crystal, space group, functional, average imaginary part of the interband relative permittivity (800–2500 nm)
La2Ni4AuP3, P-4m2, r²SCAN, 25